| crystal | symmetry | system | method | remark | result |
|---|---|---|---|---|---|
| ScIn(AsO4)2 | C2/m | - | HSE06 | - | ΔHf -1.9 eV/atom |
| Sr2SnSe3F2 | Pnma | - | r2SCAN | - | ΔHf -2.4 eV/atom |
| HgGa₄P₄Se | R3m | Be_Ga defect | a hydrogen-like model (on r2SCAN's band mass) | a hydrogen-like estimate | EA − EV 0.05 eV; depth of the defect's deepest level from the nearer band edge 0.05 eV |
| TlCo₃S₃ | P6₃/m | spin-unpolarized | r2SCAN | - | V/N 18 Å³ per atom |
| Zr₂CuGeSi₃ | Cmcm | - | r2SCAN | - | V/N 16 Å³ per atom |
| Ca₃Fe₁₂CrTi₁₆O₄₈ | P1 | - | r2SCAN+U | the magnetic order is undecided | highest magnetic moment on any atom 3.44 μ_B; spontaneous magnetization 0.61 T; FM stabilisation energy against the most favourable competing order -2 meV per magnetic atom |
| CdIn₂Ga₂P₄Se | R3m | (112̄3) facet | r2SCAN+rVV10 | may be polar | surface energy σ 0.9 J m-2 |
| orthorhombic perovskite NdVO₃ | - | - | r2SCAN | - | Gibbs free energy of OH adsorption -1.43 eV; OER overpotential 1.97 V; Gibbs free energy change for converting adsorbed OH to adsorbed O 0.05 eV; absolute deviation of the OH* → O* reaction free energy from 1.6 eV 1.55 eV |
| Cr₉CoB₆ | I4/m | - | PBEsol | - | bulk modulus B0 317 GPa |
| Na₄TeO₅ | P1̄ | - | a fit to the RPA's screening (on r2SCAN's bands) | - | inverse screening length 1.35 Å⁻¹ |
| La₂PdI₂ | R3̄m | - | HSE06 | - | calculated energy band gap 0.0 eV |
| Hg₂Cd₃SeS₄ | I4̄m2 | - | HSE06 with spin-orbit coupling where it matters, averaged at 300 K | - | average hole effective mass (HSE06) 1.06 mₑ |